Computed values

Calculations on Pt on Al's site in wurtzite AlN in P63mc (charge 0, spin 3/2, about C3v symmetry, nucleus: N with 4 Al at 1.88 to 1.90 Å, 4.8 Å from the atom with the most spin, mean of 9 alike) with r²SCAN on HSE06 geometries yield a quadrupole coupling eQVzz/h of ¹⁴N of -0.14 MHz and a net spin on the atom (in its Voronoi cell) of 0.013 electrons. Calculations on a rhodium interstitial defect in wurtzite GaN (charge +2, spin 1/2, about Cs symmetry, nucleus: N with 4 Ga at 1.95 to 2.02 Å and 1 Rh at 2.41 Å, 2.41 Å from the atom with the most spin) with r²SCAN on HSE06 geometries yield a quadrupole coupling eQVzz/h of ¹⁴N of -0.68 MHz and a net spin on the atom (in its Voronoi cell) of 0.142 electrons. Calculations on S on N's site next to a vacancy of N in BN in F-43m (charge +1, spin 1/2, about Cs symmetry, nucleus: N with 4 B at 1.55 to 1.58 Å, 3.14 Å from the atom with the most spin, mean of 2 alike) with PBEsol on HSE06 geometries (remark: a lower, rearranged state exists; the sign means little, as η is near 1) yield a quadrupole coupling eQVzz/h of ¹⁴N of 0.63 MHz. With r²SCAN on HSE06 geometries, we obtain for Pd on Si's site in beta-Si3N4 in P63/m (charge -2, spin 1, about Cs symmetry, nucleus: N with 3 Si at 1.73 to 1.77 Å, 3.11 Å from the atom with the most spin) a quadrupole coupling eQVzz/h of ¹⁴N of -2.25 MHz and a net spin on the atom (in its Voronoi cell) of 0.025 electrons.